Simulation summary

PBEsol predicts that Sb substituting for As (SbAs) in Nb3AsSe3 (P6_3/m) (1 out of 4) has a density of states within about 0.4 eV of the Fermi level of 0.449 states/eV per atom. mBEEF gives La substituting for Ca (LaCa) in Ca2Rh4InGa3 (C222) (1 out of 6) a density of states within about 0.4 eV of the Fermi level of 0.405 states/eV per atom. HSE06 predicts that Ni substituting for Ir (NiIr) in Mg5IrPd4 (P4/mmm) (1 out of 4) has a density of states within about 0.4 eV of the Fermi level of 0.230 states/eV per atom. HSE06 gives Pd substituting for Si in Cr3Si (Pm-3n) (1 in 8) a density of states within about 0.4 eV of the Fermi level of 0.481 states/eV per atom. HLE17 gives B substituting for C (B_C) (next to 3 Nb and 3 Ta) in VNb2TaC4 (R-3m) (1 out of 16) a density of states within about 0.4 eV of the Fermi level of 0.461 states/eV per atom. PBEsol+SOC gives Y3CTe (Cmcm) a density of states within about 0.4 eV of the Fermi level of 0.784 states/eV per atom. r2SCAN+SOC predicts that a neutral Mg vacancy in MgLaPt (P31m) (27-atom cell) has a density of states within about 0.4 eV of the Fermi level of 0.687 states/eV per atom. MVS gives a neutral Ni vacancy (6-fold site) in ScNiAl (P31m) (27-atom cell) a density of states within about 0.4 eV of the Fermi level of 0.597 states/eV per atom. r2SCAN+SOC predicts that Zn substituting for Pd (ZnPd) in Nb2Pd4InGa (Pmmm) (1 out of 16) has a density of states within about 0.4 eV of the Fermi level of 0.615 states/eV per atom. HISS+SOC gives V5Tl (Cmmm) a density of states within about 0.4 eV of the Fermi level of 0.474 states/eV per atom. HSEsol predicts that Y5Co2Si (Fmmm) (remark: doubtful: the cell isn't fully relaxed) has a density of states within about 0.4 eV of the Fermi level of 0.663 states/eV per atom. rVV10 gives 1T-VS2 a density of states within about 0.4 eV of the Fermi level of 0.631 states/eV per atom, a spin polarisation near the Fermi level of 9.84 % and a largest spin moment on one atom of 0.561 μB. LDA gives neutral antisite Cr on the Cu sublattice (CrCu) in CrPt6Cu (Fm-3m) (32-atom supercell) a density of states within about 0.4 eV of the Fermi level of 1.130 states/eV per atom, a spin polarisation near the Fermi level of 34.46 % and a largest spin moment on one atom of 2.503 μB. vdW-DF3-opt1 predicts that CaGeN (P4/nmm) has a density of states within about 0.4 eV of the Fermi level of 0.175 states/eV per atom. HSE06 predicts that Au4Li2Pd (Immm) has a density of states within about 0.4 eV of the Fermi level of 0.230 states/eV per atom and an energy of mixing from Au4Li3 and Au4Pd3 in the Immm structure of -29.55 meV/atom. r²SCAN gives Chevrel-phase NpMo6Se8 (R-3) a density of states within about 0.4 eV of the Fermi level of 0.390 states/eV per atom, a spin polarisation near the Fermi level of 34.77 % and a largest spin moment on one atom of 3.485 μB. BLYP predicts that TiRuIr2O8 (Imm2) has a density of states within about 0.4 eV of the Fermi level of 0.524 states/eV per atom and an energy of mixing from RuIrO4 and TiIrO4 in the I41md structure of 15.51 meV/atom. TM predicts that Ti2PS2 (R-3m) has a density of states within about 0.4 eV of the Fermi level of 0.440 states/eV per atom. vdW-DF predicts that Sc substituting for Ta in L12 TaIr3 (Pm-3m) (1 in 8) has a density of states within about 0.4 eV of the Fermi level of 0.491 states/eV per atom. BEEF-vdW gives YNiZn4 (P-6m2) a density of states within about 0.4 eV of the Fermi level of 0.549 states/eV per atom. v2-sregTM gives Hf2PdSb3 (P-4m2) a density of states within about 0.4 eV of the Fermi level of 0.520 states/eV per atom. r²SCAN predicts that C substituting for B (C_B) in V5BGe3 (P6_3/mcm) (1 out of 4) has a density of states within about 0.4 eV of the Fermi level of 0.738 states/eV per atom. HSE06 predicts that neutral H at an interstitial site (H_i) in In4NP2As (Pmm2) (32-atom supercell) has a density of states within about 0.4 eV of the Fermi level of 0.104 states/eV per atom. r2SCAN+SOC predicts that Zr substituting for Hf (ZrHf) in Ba3ScHf2O9 (P-3m1) (1 out of 4) has a density of states within about 0.4 eV of the Fermi level of 0.615 states/eV per atom.